DFT results

Calculations on a single C adatom on Rh(111) with GGA-PBEsol yield an adatom–Rh bond length (shortest) at the most stable site of 1.88 angstrom, an adatom z coordinate at its ground-state site, with the clean surface's topmost atom at z = 0 of 1.01 angstrom, a Bader charge at the preferred adsorption site of -0.38 e, an adatom local spin magnetic moment, magnitude, by Hirshfeld analysis at the energetically most favourable site of 0.00 μB and an energy of the hcp hollow relative to the fcc hollow of -0.245 eV.